| Formula | Symmetry | System | Functional | Remark | Result |
|---|---|---|---|---|---|
| 4H-silicon carbide | - | Mn_Si, 4H polytype, charge 0, spin 3/2, on the hexagonal site of Si, about C3v symmetry, nucleus: Si with 4 C at 1.88 to 1.89 Å, 3.09 Å from the atom with the most spin, mean of 6 alike | r2SCAN on HSE06 geometries | may be spin-contaminated | local spin population from Voronoi analysis 0.012 electrons |
| silicon-I | - | Taᵢ, charge +1, spin 1, about C3v symmetry, nucleus: Si with 4 Si at 2.33 to 2.46 Å and 1 Ta at 2.44 Å, 2.44 Å from the atom with the most spin | DD-PBE0 on HSE06 geometries | the ground state is unsure; sensitive to the k-mesh | local spin population from Voronoi analysis 0.044 electrons |
| monoclinic hafnium oxide | - | Taᵢ, charge -2, spin 1/2, about C1 symmetry, nucleus: Hf with 7 O at 2.09 to 2.26 Å, 2.86 Å from the atom with the most spin | PBEsol on HSE06 geometries | this charge is never the stable one | local spin population from Voronoi analysis 0.071 electrons |
| ordered Hf₀.₅Zr₀.₅O₂ | Pc | Oᵢ-Hᵢ complex, polar orthorhombic phase, Hf and Zr in alternate (001) planes, charge 0, spin 1/2, about C1 symmetry, nucleus: Hf with 7 O at 2.02 to 2.25 Å, 2.08 Å from the atom with the most spin | PBEsol on HSE06 geometries | this charge is never the stable one | local spin population from Voronoi analysis -0.010 electrons |
| β-silicon nitride | - | Pt_Si, charge +1, spin 1/2, about Cs symmetry, nucleus: Si with 4 N at 1.71 to 1.74 Å, 3.15 Å from the atom with the most spin | DD-PBE0 on HSE06 geometries | - | local spin population from Voronoi analysis 0.004 electrons |
| HfSiO₄ (hafnium silicate) | I4₁/amd | Si_Hf, charge +2, spin 1, about C1 symmetry, nucleus: Hf with 8 O at 2.05 to 2.56 Å, 4.07 Å from the atom with the most spin | PBEsol on HSE06 geometries | a lower, rearranged state exists | local spin population from Voronoi analysis -0.009 electrons |
| cubic gallium arsenide | - | v_As, charge +2, spin 1/2, about C3v symmetry, nucleus: Ga with 4 As at 2.45 to 2.46 Å, 7.83 Å from the atom with the most spin, mean of 6 alike | r2SCAN on HSE06 geometries | this charge is never the stable one | local spin population from Voronoi analysis 0.002 electrons |
| zincblende Si₀.₅Ge₀.₅ | - | Hᵢ-v_Si complex, an ordered alloy, charge -2, spin 1/2, about Cs symmetry, nucleus: Si with 4 Ge at 2.41 to 2.47 Å, 2.47 Å from the atom with the most spin, mean of 2 alike | DFT-HSE06 | - | local spin population from Voronoi analysis 0.069 electrons; s-projected spin magnetization within the atom's PAW sphere 0.006 electrons; l = 1 component of the spin population in the atom's PAW sphere 0.021 electrons; d contribution to the site's PAW-sphere spin magnetisation 0.002 electrons |
| 2H-aluminum nitride | - | As_Al, charge +1, spin 1/2, about Cs symmetry, nucleus: As with 4 N at 1.92 to 2.04 Å, part of the defect, 2.04 Å from the atom with the most spin | DFT-HSE06 | this charge is never the stable one | local spin population from Voronoi analysis 0.201 electrons; s-projected spin magnetization within the atom's PAW sphere 0.216 electrons; l = 1 component of the spin population in the atom's PAW sphere -0.022 electrons |
| InGaZnO₄ (IGZO) | P2/m | Oᵢ-Sn_Ga complex, Ga and Zn ordered in rows, charge 0, spin 1/2, about C1 symmetry, nucleus: Sn with 6 O at 2.00 to 2.21 Å, part of the defect, 3.9 Å from the atom with the most spin | DD-PBE0 on HSE06 geometries | this charge is never the stable one | local spin population from Voronoi analysis 0.001 electrons |
| Si₂N₂O (disilicon dinitride oxide) | Cmc2₁ | v_N-O_N complex, charge +1, spin 1/2, about C1 symmetry, nucleus: Si with 1 O at 1.62 Å and 3 N at 1.71 to 1.73 Å, 3.0 Å from the atom with the most spin | DD-PBE0 on HSE06 geometries | this charge is never the stable one | local spin population from Voronoi analysis 0.007 electrons |
| A-type lanthanum oxide | - | Oᵢ-Hᵢ complex, charge 0, spin 1/2, about Cs symmetry, nucleus: La with 8 O at 2.34 to 3.02 Å, 2.39 Å from the atom with the most spin | PBEsol on HSE06 geometries | this charge is never the stable one | local spin population from Voronoi analysis -0.007 electrons |
| α-quartz SiO2 | P3221 | C on O's site next to Mg on Si's site, charge 0, spin 1, about C1 symmetry, nucleus: Si with 3 O at 1.62 Å and 1 C at 1.84 Å, 1.84 Å from the atom with the most spin | r2SCAN on HSE06 geometries | the ground state is unsure | local spin population from Voronoi analysis 0.079 electrons |
| α-Al2O3 | R-3c | N on O's site next to N on O's site, charge +1, spin 1/2, about C1 symmetry, nucleus: N with 1 N at 1.42 Å and 3 Al at 1.86 to 2.01 Å, part of the defect, 1.42 Å from the atom with the most spin | r2SCAN on HSE06 geometries | - | local spin population from Voronoi analysis 0.247 electrons |
| wurtzite ZnO | P63mc | Cu on Zn's site, charge 0, spin 1/2, about Cs symmetry, nucleus: Cu with 4 O at 1.89 to 2.01 Å, part of the defect and with the most spin | DFT-HSE06 | its structure isn't quite that of the measured centre | local spin population from Voronoi analysis 0.811 electrons; s-projected spin magnetization within the atom's PAW sphere 0.007 electrons; l = 1 component of the spin population in the atom's PAW sphere 0.009 electrons; d contribution to the site's PAW-sphere spin magnetisation 0.780 electrons |
| zincblende gallium phosphide | - | v_P-v_Ga complex, charge +1, spin 1/2, about Cs symmetry, nucleus: P with 3 Ga at 2.35 Å, with the most spin | DD-PBE0 on HSE06 geometries | - | local spin population from Voronoi analysis 0.526 electrons |
| beta-gallium oxide | C2/m | Oᵢ-Si_Ga complex, charge 0, spin 1/2, on the Ga site with 4 O at a mean 1.84 Å, about C1 symmetry, nucleus: Si with 5 O at 1.69 to 1.76 Å, part of the defect, 1.7 Å from the atom with the most spin | r2SCAN on HSE06 geometries | this charge is never the stable one | local spin population from Voronoi analysis -0.012 electrons |
| bixbyite In2O3 | Ia-3 | Fe on In's site, charge +2, spin 3/2, on the In site with 6 O at a mean 2.18 Å, about S6 symmetry, nucleus: Fe with 6 O at 1.91 Å, part of the defect and with the most spin | DD-PBE0 on HSE06 geometries | - | local spin population from Voronoi analysis 3.185 electrons |